Calculations on ZrGe2O6 (110) (C2/c, monoclinic) (terminated by O over O and Zr) with DFT (r2SCAN) yield an O surface-atom displacement along the outward normal, referenced to the slab center of 0.14 Å.
Calculations on the (11-1) surface of RbSm(CO3)2 (C2/c) (ending in SmCO3 over O) with DFT (r2SCAN) yield a Sm surface-atom displacement along the outward normal, referenced to the slab center of -0.17 Å and a C surface-atom displacement along the outward normal, referenced to the slab center of 0.25 Å.
Calculations on UPt4Au (100) (F-43m, cubic) (terminated by a half layer of U over 2 Pt) with DFT (r2SCAN) yield a U surface-atom displacement along the outward normal, referenced to the slab center of -0.46 Å.
With DFT (r2SCAN), we obtain for ErIrGa (100) (Pnma, orthorhombic) (terminated by Er over Ga) an Er surface-atom displacement along the outward normal, referenced to the slab center of -0.21 Å.
Calculations on Ta6MoIr (114) (I4/mmm, tetragonal) (terminated by Ta6MoIr over Ta6MoIr) with DFT (r2SCAN) yield a Ta surface-atom displacement along the outward normal, referenced to the slab center of -0.03 Å, an Ir surface-atom displacement along the outward normal, referenced to the slab center of -0.22 Å and a Mo surface-atom displacement along the outward normal, referenced to the slab center of -0.14 Å.
Calculations on SrMg2Sb2 (10-12) (P-3m1, trigonal) (terminated by a half layer of Sr over Mg) with r²SCAN+rVV10 yield a Sr surface-atom displacement along the outward normal, referenced to the slab center of -0.20 Å.
With DFT (r2SCAN), we obtain for TaV2C (010) (Cmcm, orthorhombic) (terminated by C over 2 V) a C surface-atom displacement along the outward normal, referenced to the slab center of -0.39 Å.
Calculations on a (121)-oriented surface of sinhalite (MgAlBO4) (terminated by a half layer of O over 3 O) with DFT (r2SCAN) yield an O surface-atom displacement along the outward normal, referenced to the slab center of 0.13 Å.
Calculations on La6Ge2Te3Se (001) (C2/m, monoclinic) (terminated by a half layer of Se over La) with r²SCAN+rVV10 yield a Se surface-atom displacement along the outward normal, referenced to the slab center of -0.13 Å.
Calculations on NdNiGa2 (010) (Cmmm, orthorhombic) (terminated by Ga over Nd) with DFT (r2SCAN) yield a Ga surface-atom displacement along the outward normal, referenced to the slab center of -0.07 Å.
With DFT (r2SCAN), we obtain for LaZnPO (101) (P4/nmm, tetragonal) (terminated by La over ZnO) a La surface-atom displacement along the outward normal, referenced to the slab center of -0.12 Å.
Calculations on DyCoSn (001) (Pnma, orthorhombic) (terminated by Dy over Sn) with DFT (r2SCAN) yield a Dy surface-atom displacement along the outward normal, referenced to the slab center of -0.31 Å.
Calculations on C15 YCo2 (111) (terminated by a half layer of Co over Y) with DFT (r2SCAN) yield a Co surface-atom displacement along the outward normal, referenced to the slab center of -0.43 Å.
Calculations on the (116) surface of In2GaAs3 (I-4m2) (ending in In2GaAs3 over In2GaAs3) with r²SCAN+rVV10 yield an In surface-atom displacement along the outward normal, referenced to the slab center of -0.42 Å and a Ga surface-atom displacement along the outward normal, referenced to the slab center of -0.55 Å.
With DFT (r2SCAN), we obtain for the (001) surface of Y3Ga9Al2 (Immm) (ending in Y over 2 Ga) an Y surface-atom displacement along the outward normal, referenced to the slab center of -0.22 Å.
Calculations on the (110) surface of Cu3SnF8 (C222) (ending in half a plane of Cu over F) with DFT (r2SCAN) yield a Cu surface-atom displacement along the outward normal, referenced to the slab center of -1.08 Å.
With DFT (r2SCAN), we obtain for SrPt2Al2 (101) (I4/mmm, tetragonal) (terminated by a half layer of Sr over Al) a Sr surface-atom displacement along the outward normal, referenced to the slab center of -0.14 Å.
With r²SCAN+rVV10, we obtain for the (021) surface of AsTeS3 (P21/c) (ending in S over S and As2S) a S surface-atom displacement along the outward normal, referenced to the slab center of -0.26 Å.
With DFT (r2SCAN), we obtain for high-temperature monoclinic bismuth orthophosphate (010) (terminated by O over BiPO2) an O surface-atom displacement along the outward normal, referenced to the slab center of -0.03 Å.
Calculations on the (210) surface of Mg2Au (Pnma) (ending in MgAu over Mg) with DFT (r2SCAN) yield a Mg surface-atom displacement along the outward normal, referenced to the slab center of -0.10 Å and an Au surface-atom displacement along the outward normal, referenced to the slab center of 0.08 Å.
Calculations on Ba2Ca3Mg2 (110) (Cmmm, orthorhombic) (terminated by Ca over Ba) with DFT (r2SCAN) yield a Ca surface-atom displacement along the outward normal, referenced to the slab center of -0.22 Å.
Calculations on Mg2CdO3 (10-12) (P-3m1, trigonal) (terminated by Mg2CdO3 over Mg2CdO3) with DFT (r2SCAN) yield a Mg surface-atom displacement along the outward normal, referenced to the slab center of -0.10 Å and a Cd surface-atom displacement along the outward normal, referenced to the slab center of 0.13 Å.
With DFT (r2SCAN), we obtain for SrAu2 (011) (Imma, orthorhombic) (terminated by SrAu over Au) a Sr surface-atom displacement along the outward normal, referenced to the slab center of -0.05 Å and an Au surface-atom displacement along the outward normal, referenced to the slab center of -0.15 Å.
With r²SCAN+rVV10, we obtain for Al(OH)2Br·2H2O (010) (C2/c, monoclinic) (terminated by 2 H over 2 O) a H surface-atom displacement along the outward normal, referenced to the slab center of -0.23 Å.